Within optB88-vdW//rev-vdW-DF2, the reaction Ru(CH3C(CH)CHC(CH2)CH3)(EtCp)* → Ru(EtCp)* + CH3C(CH)CHC(CH2)CH3* on Ru(0001) (remark: this method puts whole depositions too far uphill) is found to have a ΔE_rxn (species adsorbed separately) of -0.29 eV.

Within rev-vdW-DF2, the dissociation step *Mo(CO)2(NO) → *Mo(CO)(NO) + *CO on the (111) facet of Mo (remark: this method puts whole depositions too far uphill) is found to have a ΔE_rxn (species adsorbed separately) of -0.15 eV.